DFT results

Task: estimate the r²SCAN result for an In atom (bonded to 6 O at 2.11 to 2.28 Å) in amorphous ternary oxide containing indium and gallium in a mole ratio of 2 to 1 (defect-free, quenched sample 7) (remark: such values missed their lab check, which had only other elements; a learned potential made the glass; the sign means little, as η is near 1).
Answer: quadrupole coupling C_Q of ¹¹⁵In -141 MHz and field-gradient asymmetry η 0.92

Task: estimate the r²SCAN result for an In atom (bonded to 6 O; 2.70 Å from the defect) at interstitial H (charge +1; as a hydroxyl; nearest metals Ga at 2.3 Å, Zn at 2.5 Å, Ga at 2.7 Å, In at 2.7 Å and Ga at 3.0 Å) in amorphous oxide with a metal composition of In:Ga:Zn = 3:2:1 (remark: such values missed their lab check, which had only other elements; a learned potential made the glass).
Answer: quadrupole coupling C_Q of ¹¹⁵In -294 MHz and field-gradient asymmetry η 0.83

Task: estimate the LAK on r²SCAN geometries result for an In atom (bonded to 5 O; to 6 O without the defect; 2.75 Å from the defect) at an O vacancy (charge +2; the missing O was bonded to 4 In; nearest metals In at 2.2 Å, In at 2.4 Å, In at 2.7 Å, In at 2.7 Å and In at 3.3 Å) in amorphous ternary oxide containing indium and gallium in a mole ratio of 3 to 1 (remark: such values missed their lab check, which had only other elements; a learned potential made the glass; includes a lasting rearrangement of the glass).
Answer: quadrupole coupling C_Q of ¹¹⁵In -301 MHz

Task: estimate the r²SCAN result for an In atom (bonded to 5 O at 2.02 to 2.22 Å) in amorphous ternary oxide containing indium and zinc in a mole ratio of 5 to 1 (defect-free, quenched sample 7) (remark: such values missed their lab check, which had only other elements; a learned potential made the glass).
Answer: quadrupole coupling C_Q of ¹¹⁵In 252 MHz and field-gradient asymmetry η 0.67

Task: estimate the LAK on r²SCAN geometries result for an In atom (bonded to 5 O; 3.28 Å from the defect) at interstitial H (charge -1; as H on metal; nearest metals In at 1.8 Å, In at 2.0 Å, In at 3.1 Å, In at 3.2 Å and In at 3.2 Å) in amorphous In₂O₃ (a-In₂O₃) (remark: such values missed their lab check, which had only other elements; a learned potential made the glass; usually not the lowest form at this charge).
Answer: quadrupole coupling C_Q of ¹¹⁵In 176 MHz

Task: estimate the HSE06 on r²SCAN geometries result for an In atom (bonded to 5 O; 2.99 Å from the defect) at interstitial H (charge +1; as a hydroxyl; nearest metals Zn at 2.3 Å, In at 2.6 Å, In at 2.7 Å, In at 2.8 Å and In at 3.0 Å) in amorphous ternary oxide containing indium and zinc in a mole ratio of 2 to 1 (remark: such values missed their lab check, which had only other elements; a learned potential made the glass).
Answer: quadrupole coupling C_Q of ¹¹⁵In -165 MHz

Task: estimate the LAK on r²SCAN geometries result for an In atom (bonded to 5 O; to 4 O without the defect; 2.84 Å from the defect) at interstitial H (charge +1; as a hydroxyl; nearest metals Ga at 2.5 Å, In at 2.6 Å, In at 2.8 Å, In at 2.8 Å and In at 3.1 Å) in amorphous oxide with a metal composition of In:Ga:Zn = 2:3:1 (remark: such values missed their lab check, which had only other elements; a learned potential made the glass; the sign means little, as η is near 1).
Answer: quadrupole coupling C_Q of ¹¹⁵In -246 MHz

Task: estimate the LAK on r²SCAN geometries result for an In atom (bonded to 6 O; to 5 O without the defect; 2.66 Å from the defect) at interstitial H (charge +1; as a hydroxyl; nearest metals In at 2.5 Å, In at 2.5 Å, In at 2.7 Å, Ga at 2.7 Å and Ga at 2.7 Å) in amorphous ternary oxide containing indium and gallium in a mole ratio of 1 to 2 (remark: such values missed their lab check, which had only other elements; a learned potential made the glass).
Answer: quadrupole coupling C_Q of ¹¹⁵In 298 MHz